DFT results

Crystal, Space group, System, Method, Remark, Result, measured
C2 N2 V3 Zr1, No. 187, -, PET-OMat-S (machine-learned potential), without LO-TO splitting, top optical phonon 653 cm-1, -
C3H9ClSn, No. 11, under an applied pressure of 2 GPa, HSE06+BSE, -, binding energy of the lowest direct exciton 1.393 eV; energy of the lowest bright exciton 4.859 eV; refractive index at 589 nm with excitons 1.855, -
Ni3 Ti1, No. 59, under an applied pressure of 10 GPa, MS-PBEl, "doubtful: the average over energy may be far from the value at the Fermi level itself, and can even change the other way", density of states within about 0.2 eV of the Fermi level 0.446 states/eV per atom, -
Ir2 Ni2 Ru3, No. 166, +1% (10-10) biaxial strain, r²SCAN, -, lattice constant a 2.656 Å; lattice constant c 45.01 Å; density 14.46 g/cm³; mean distance to the nearest neighbour 2.609 Å; shortest distance from Ni to its first shell of neighbours 2.598 Å; longest distance from Ni to its first shell of neighbours 2.689 Å, -
gold trichloride (AuCl3), No. 14, +0.75% (001) biaxial strain, GW (G0W0@r²SCAN), -, theoretical band gap 3.16 eV, -
O12 Rh2 Y5, No. 12, under an applied pressure of 8 GPa, HSE, -, largest spin moment on one atom 0.816 μB, -
Ag1 In2 Mn1 Te4, No. 121, "+3% (001) biaxial strain, out-of-plane dimension fixed", r²SCAN, -, density of states within about 0.2 eV of the Fermi level 0.364 states/eV per atom; spin polarisation near the Fermi level -58.69 %; largest spin moment on one atom 4.222 μB, -
Nb1 Si1 V2, No. 40, -, HSE, -, density of states within about 0.2 eV of the Fermi level 0.739 states/eV per atom, -
Sb6 Sc1 Y5, No. 12, -0.75% (001) biaxial strain, GGA-PBEsol, -, "density of states within about 0.4 eV of the Fermi level 0.177 states/eV per atom; energy relative to the unstrained cell 0.868 meV/atom; mean in-plane stress, positive in tension -0.687 GPa", -
alpha-cristobalite silicon dioxide, -, strained +4.5% in shear between [001] and [110], r²SCAN, -, mean electron mass 0.53 m_e, "SiO2 (amorphous): electron mass 0.5 m_e (film, tunnelling effective mass, thermally grown thin oxide, Fowler-Nordheim tunnelling)"
ordered AlP0.625As0.375, No. 38, "38% unlike-species pairs, Amm2 ordering", SOGGA11, -, energy of formation -0.71 eV/atom, -
ScCdGa, P-6m2, -, GGA-PBEsol, -, density of states within about 0.2 eV of the Fermi level 0.657 states/eV per atom; mean Fermi velocity 4.656 10⁵ m/s, -
LiNbIrAl, F-43m, -, PET-OMAD-S (machine-learned potential), without LO-TO splitting, top optical phonon 434 cm-1, -
Y4Au3Zn, P4/mmm, -, PET-OMAD-S (machine-learned potential), without LO-TO splitting, top optical phonon 171 cm-1, -
C5H8BrIN2OS, P-1, -, rVV10, -, shear modulus (Hill average) 5.57 GPa; Young's modulus (Hill average) 14.78 GPa; Poisson's ratio (Hill average) 0.327, -
rhenium hexachloride (ReCl6), No. 162, "+2% (0001) biaxial strain, out-of-plane dimension fixed", rev-vdW-DF2, -, net moment 0.14 μB/atom, -